Calculated properties

| compound | symmetry | system | functional | remark | result |
|---|---|---|---|---|---|
| Al(CH3)2–I bond-breaking step Al(CH3)2I* → Al(CH3)2* + I* on Al-terminated D023-ZrAl3(110) | - | - | rev-vdW-DF2 | this method missed its lab check | activation barrier from the adsorbed reactant 0.06 eV; energy of the transition state relative to the gas-phase reactant -1.43 eV |
| bromellite (beryllium monoxide) | - | interstitial tantalum atom (Ta_i) | G₀W₀@r²SCAN + r²SCAN relaxation energies | a lower state may be missing; not converged with the cell's size; spin-orbit coupling matters here, and is left out; less sure for a partly filled d or f shell; a charge may not be stable; an unsure finite-size correction; the host's gap may be too narrow; not checked against measurements | transition level above valence band (-3/-5) 10.24 eV |
| gas-phase dissociative ionization e⁻ + NbF4(NHtBu) → NbF3(NHtBu) + F⁺ + 2 e⁻ | - | - | PBE0-D3(BJ)//ωB97X-D3(BJ) | not checked against measurements | thermochemical threshold energy at 0 K 22.53 eV |
| Ru at the bcc W Σ5 (310)[001] symmetric tilt GB | - | A = 0.79 nm² per solute | DFT-PBEsol | only its sign in r2SCAN was checked against measurements | Rice-Wang change in the work of separation per solute atom (negative if embrittling) (solute at its most stable site on either fracture surface) -0.56 eV |
| substitutional Li on the Ta site in amorphous Ta4N | - | averaged over sites | DFT (r2SCAN) | not checked against measurements; a learned potential made the glass; only 1 site gave a value; sites were chosen for an easy hop of the host's atom | activation energy of the vacancy hop relative to Ta's own (barrier difference less binding) -1.15 eV |
| hexagonal lanthanum(III) oxide | P-3m1, trigonal | nitrogen-nitrogen pair (NO–NO), charge +2, at a 6-fold site of O and a 4-fold site of O, Cs symmetry, local vibrational mode: the only one, mainly a stretch of N-N | DFT (r2SCAN) | its lab check passed, but had no case like this | harmonic wavenumber 1482 cm-1; harmonic wavenumber (¹⁵N in place of ¹⁴N at both of the defect's N) 1432 cm-1 |
| ZrO2, tetragonal, S.G. P42/nmc, cation sites 6.25% Ca and 6.25% Mo | - | unstressed, disorder represented by a single Zr28Ca2Mo2O64 quasirandom cell | DFT (LDA) | the same calculation in r2SCAN+rVV10 missed its lab check | mean static permittivity (at fixed strain) 38.8; lowest principal static permittivity (at fixed strain) 29.7; middle principal static permittivity (at fixed strain) 34.7; highest principal static permittivity (at fixed strain) 51.9 |
| Bi-doped ZnO (P63mc, 2.78% of Zn sites substituted, 1.2×10²¹ cm⁻³) | - | periodic dopants in charge state q = 0, undoped lattice parameters from r2SCAN, w/o SOC | TASK on r²SCAN geometries | the same calculation in HSE06 missed its lab check | rise of the absorption edge (undoped host with as many electrons in rigid bands) 1.281 eV; optical effective mass (undoped host with as many electrons in rigid bands) 0.460 m_e; unscreened plasma energy (undoped host with as many electrons in rigid bands) 1.88 eV |